Simulation summary

Within r2SCAN and r2SCAN+rVV10, orthorhombic B₂BaSe₄ (Cccm, No. 66) is found to have a high-frequency dielectric constant of 5.24, an ionic contribution to the dielectric constant of 3.11, a refractive index of 2.29, a n_max − n_min of 0.205, an electronic zero-frequency reflectivity R(0) of 0.154 and an electronic dipole polarizability of 23.8 Å³ per formula unit. rhombohedral InS₆Sc₃ (R3, No. 146) was studied in r2SCAN meta-GGA, where its high-frequency dielectric constant equals 7.56, its ionic contribution to the dielectric constant equals 13.2, its refractive index equals 2.75, its n_max − n_min equals 0.011, its electronic zero-frequency reflectivity R(0) equals 0.218 and its electronic dipole polarizability equals 35.2 Å³ per formula unit. Within HSE06 hybrid DFT, weberite-type Na₂O₇Te₂ is found to have a high-frequency dielectric constant of 3.36, a refractive index of 1.83, a n_max − n_min of 0.064, an electronic zero-frequency reflectivity R(0) of 0.086 and an electronic dipole polarizability of 14.4 Å³ per formula unit. orthorhombic PtSSn (Pca2₁, No. 29) was studied in HSE06 hybrid DFT, where its high-frequency dielectric constant equals 15.6, its refractive index equals 3.95, its n_max − n_min equals 0.113, its electronic zero-frequency reflectivity R(0) equals 0.355 and its electronic dipole polarizability equals 11.6 Å³ per formula unit. orthorhombic Cd₂MgS₃ (Cmc2₁, No. 36) was studied in r2SCAN meta-GGA, where its high-frequency dielectric constant equals 4.74, its ionic contribution to the dielectric constant equals 3.18, its refractive index equals 2.18, its n_max − n_min equals 0.017, its electronic zero-frequency reflectivity R(0) equals 0.137 and its electronic dipole polarizability equals 19.4 Å³ per formula unit. Within r2SCAN meta-GGA, orthorhombic O₇SbTb₃ (Cmcm, No. 63) is found to have a high-frequency dielectric constant of 3.99, an ionic contribution to the dielectric constant of 26.6, a refractive index of 2.00, a n_max − n_min of 0.008, an electronic zero-frequency reflectivity R(0) of 0.111 and an electronic dipole polarizability of 17.5 Å³ per formula unit. Within r2SCAN meta-GGA, orthorhombic Cu₃S₂Te₂V (Cmm2, No. 35) is found to have a high-frequency dielectric constant of 8.73, an ionic contribution to the dielectric constant of 0.50, a refractive index of 2.95, a n_max − n_min of 0.301, an electronic zero-frequency reflectivity R(0) of 0.244 and an electronic dipole polarizability of 30.9 Å³ per formula unit. Y2Si(PO4)2(P2O7) (P21212) was studied in r2SCAN meta-GGA, where its high-frequency dielectric constant equals 2.51, its ionic contribution to the dielectric constant equals 3.56, its refractive index equals 1.58, its n_max − n_min equals 0.026, its electronic zero-frequency reflectivity R(0) equals 0.051 and its electronic dipole polarizability equals 25.0 Å³ per formula unit. orthorhombic AuK₂Sb (Cmcm, No. 63) was studied in HSE06 hybrid DFT, where its high-frequency dielectric constant equals 6.71, its refractive index equals 2.59, its n_max − n_min equals 0.670, its electronic zero-frequency reflectivity R(0) equals 0.196 and its electronic dipole polarizability equals 20.6 Å³ per formula unit. tetragonal Ga₂SrTe₄ (I422, No. 97) was studied in HSE06 hybrid DFT, where its high-frequency dielectric constant equals 8.01, its refractive index equals 2.83, its n_max − n_min equals 0.445, its electronic zero-frequency reflectivity R(0) equals 0.228 and its electronic dipole polarizability equals 38.1 Å³ per formula unit. rhombohedral As₂Ru₃Ti₂ (R3m, No. 160) was studied in HSE06 hybrid DFT, where its high-frequency dielectric constant equals 22.1, its refractive index equals 4.70, its n_max − n_min equals 0.066, its electronic zero-frequency reflectivity R(0) equals 0.422 and its electronic dipole polarizability equals 22.0 Å³ per formula unit. NbV3O10 (P-4m2) was studied in r2SCAN and r2SCAN+rVV10 (remark: has imaginary modes), where its high-frequency dielectric constant equals 5.28, its refractive index equals 2.30, its n_max − n_min equals 0.631, its electronic zero-frequency reflectivity R(0) equals 0.155, its electronic dipole polarizability equals 25.2 Å³ per formula unit and its highest LO frequency of the IR-active modes equals 1041 1/cm. tetragonal CaMg₃N₄Si (I4₁/a, No. 88) was studied in HSE06 hybrid DFT, where its high-frequency dielectric constant equals 4.43, its refractive index equals 2.10, its n_max − n_min equals 0.059, its electronic zero-frequency reflectivity R(0) equals 0.127 and its electronic dipole polarizability equals 13.8 Å³ per formula unit. Ca4MgAl2Si3O14 (P1) was studied in r2SCAN meta-GGA, where its high-frequency dielectric constant equals 2.79, its ionic contribution to the dielectric constant equals 7.57, its refractive index equals 1.67, its n_max − n_min equals 0.006, its electronic zero-frequency reflectivity R(0) equals 0.063 and its electronic dipole polarizability equals 27.0 Å³ per formula unit. In the lab, Ca4MgAl2Si3O14 (phase not stated) shows a refractive index of 1.652 (at 589 nm, along c). Within HSE06 hybrid DFT, monoclinic zirconium(IV) selenide (P2₁/m, No. 11) is found to have a high-frequency dielectric constant of 10.5, a refractive index of 3.24, a n_max − n_min of 0.370, an electronic zero-frequency reflectivity R(0) of 0.279 and an electronic dipole polarizability of 12.9 Å³ per formula unit. Within r2SCAN and r2SCAN+rVV10, Cs2DyCl5 (Pnma) (remark: has imaginary modes) is found to have a high-frequency dielectric constant of 2.74, an ionic contribution to the dielectric constant of 3.98, a refractive index of 1.65, a n_max − n_min of 0.014, an electronic zero-frequency reflectivity R(0) of 0.061 and an electronic dipole polarizability of 22.9 Å³ per formula unit. Within HSE06 hybrid DFT, orthorhombic Fe₂RbSe₃ (Cmcm, No. 63) is found to have a high-frequency dielectric constant of 6.24, a refractive index of 2.50, a n_max − n_min of 0.582, an electronic zero-frequency reflectivity R(0) of 0.183 and an electronic dipole polarizability of 23.6 Å³ per formula unit. tetragonal AsInS₄ (I4̄, No. 82) was studied in r2SCAN and r2SCAN+rVV10, where its high-frequency dielectric constant equals 5.52, its ionic contribution to the dielectric constant equals 3.53, its refractive index equals 2.35, its n_max − n_min equals 0.069, its electronic zero-frequency reflectivity R(0) equals 0.162 and its electronic dipole polarizability equals 21.8 Å³ per formula unit. ReTe2 (P-1) was studied in HSE06 hybrid DFT, where its high-frequency dielectric constant equals 13.0, its refractive index equals 3.61, its n_max − n_min equals 1.221, its electronic zero-frequency reflectivity R(0) equals 0.321 and its electronic dipole polarizability equals 14.9 Å³ per formula unit. Within r2SCAN+U and HSE06, orthorhombic iron(III) oxyfluoride (Pmn2₁, No. 31) is found to have a high-frequency dielectric constant of 4.19, an ionic contribution to the dielectric constant of 9.80, a refractive index of 2.05, a n_max − n_min of 0.300, an electronic zero-frequency reflectivity R(0) of 0.118 and an electronic dipole polarizability of 4.08 Å³ per formula unit. Within HSE06 hybrid DFT, orthorhombic anhydrous zinc sulfate (Cmcm, No. 63) is found to have a high-frequency dielectric constant of 2.80, a refractive index of 1.67, a n_max − n_min of 0.025, an electronic zero-frequency reflectivity R(0) of 0.063 and an electronic dipole polarizability of 5.96 Å³ per formula unit. Experiment gives ZnSO4 (Pnma) a refractive index of 1.658 (298 K). orthorhombic zinc selenite (Pnma, No. 62) was studied in r2SCAN meta-GGA, where its high-frequency dielectric constant equals 4.17, its ionic contribution to the dielectric constant equals 11.2, its refractive index equals 2.04, its n_max − n_min equals 0.145, its electronic zero-frequency reflectivity R(0) equals 0.117 and its electronic dipole polarizability equals 7.03 Å³ per formula unit. triclinic CoO₃V (P1̄, No. 2) was studied in HSE06 hybrid DFT, where its high-frequency dielectric constant equals 5.74, its refractive index equals 2.40, its n_max − n_min equals 0.293, its electronic zero-frequency reflectivity R(0) equals 0.169 and its electronic dipole polarizability equals 7.36 Å³ per formula unit. Within HSE06 hybrid DFT, monoclinic B₂CoO₁₆S₄ (P2₁/c, No. 14) is found to have a high-frequency dielectric constant of 2.46, a refractive index of 1.57, a n_max − n_min of 0.036, an electronic zero-frequency reflectivity R(0) of 0.049 and an electronic dipole polarizability of 21.2 Å³ per formula unit.